Simulation summary

Task: estimate the RPBE on r2SCAN geometries result for Cu-site Ta at the energy barrier top for 1/6[11-2] shear on (111) in Cu in Fm-3m, no. 225 (remark: not checked against measurements).
Answer: segregation energy at the site closest to the fault plane (negative = bound) -0.030 eV

Task: estimate the r2SCAN+rVV10 result for a single W atom adsorbed on clean TiN(100) (before reaction with the surface) (remark: this method missed its lab check).
Answer: E_bind vs. free atom (> 0 if bound) 3.26 eV

Task: estimate the r2SCAN+rVV10 result for Mo_i within the layer of freestanding monolayer MoS2 (2H phase) under a biaxial compressive strain of 2% (remark: the same atoms are lower as another defect; not checked against measurements).
Answer: binding energy of the free neutral atom to the sheet (positive if bound) 0.96 eV

Task: estimate the transition-state theory on rev-vdW-DF2//r2SCAN+rVV10 result for the reaction O-H* + HfCp2Cl2 → O-Hf(C5H5)Cl2* + CpH (HfCp2Cl2 = dichlorobis(cyclopentadienyl)hafnium) at a full inhibitor layer of acetic acid (bound by AcOH + OH* → C2H3O2* + H2O; 3.4 per nm²) on amorphous SiO2 surface bearing 4.1 OH groups per nm² (10 Pa gas pressure, 1.45 nm² cell) (remark: not checked against measurements; a spectator ligand has slipped on or left its metal; one patch of a glass that a learned potential made; the slab has a lower form; with estimated vibrations).
Answer: base-10 logarithm of the unimolecular rate constant from the adsorbed state in s⁻¹ at 250 °C -21.1

Task: estimate the HSE06 hybrid DFT result for a Si DB (Si_3 back-bonded) near SiO2/Si0.75Ge0.25(001), with Si0.75Ge0.25 strained to Si (0.8 Å into the Si0.75Ge0.25 from interface 2, total charge +1, reaction: Si-H + H in a bond of the channel → bare Si + H2) (remark: one path at one site in one model; the H2 is bound to the site; the reactants have a lower arrangement; this method missed its lab check).
Answer: energy of the reaction's starting state measured from an isolated uncharged dangling bond, H2 in vacuum and a hole at the Si0.75Ge0.25 valence-band top -0.12 eV

Task: estimate the harmonic transition-state theory on optB88-vdW//rev-vdW-DF2 result for Al(CH3)2Cl* dissociation to Al(CH3)2* + Cl* on the (110) face of the γ phase of TiAl, Al-terminated (remark: the same calculation in rev-vdW-DF2 missed its lab check on barriers; a lower minimum than the products' lies just after the saddle).
Answer: log10 k_b (s⁻¹ per site, unit coverages) at 300 °C 12.8

Q: What does r2SCAN-D4/SMD//B3LYP-D4 give for the reaction of HF with Si(OH)3–OSi(OH)3 (model compound for SiO2) that cleaves the Si–O linkage in aqueous solution (associative attack at 1 molar etchant, with 3 more water molecules included explicitly) (remark: this method missed its lab check; the change with temperature is unreliable)?
A: The log10 of the Eyring rate constant per bond (s⁻¹) at 80 °C and 1 M etchant is 4.0.

Q: What does ωB97X-D3(BJ) give for gaseous RuCpH(CO)2⁻ (doublet, anion of: dicarbonyl(cyclopentadienyl)hydridoruthenium) (remark: the ion is at best metastable)?
A: The shortest Ru–C bond length (central atom to ligand) is 1.822 Å, the longest center-to-ligand Ru–C distance is 2.653 Å, the Ru(center)–H(ligand) distance is 1.583 Å, the ∠C–Ru–C is 98 deg, the lowest value of ∠C–Ru–Cp is 124 deg and the widest C-Ru-Cp bond angle is 129 deg.